First-principles data

Calculations on KTlMo2O8 (P-3m1) with DFT-r2SCAN yield an average Bader charge of K of 0.90 e, an average Bader charge of Tl of 1.87 e, an average Bader charge of Mo of 2.73 e and an average Bader charge of O of -1.03 e.
Calculations on V12FePt3 (Pmmm) with DFT-r2SCAN yield an average Bader charge of V of 0.69 e, an average Bader charge of Fe of -1.34 e and an average Bader charge of Pt of -2.32 e.
With DFT-r2SCAN, we obtain for Sc3Ni8In (R3m, no. 160) an average Bader charge of Sc of 1.53 e, an average Bader charge of Ni of -0.60 e and an average Bader charge of In of 0.22 e.
Calculations on RbK2MnBr6 (P21/c) with r2SCAN+U+rVV10 yield an average Bader charge of Rb of 0.84 e, an average Bader charge of K of 0.85 e, an average Bader charge of Mn of 1.46 e and an average Bader charge of Br of -0.67 e.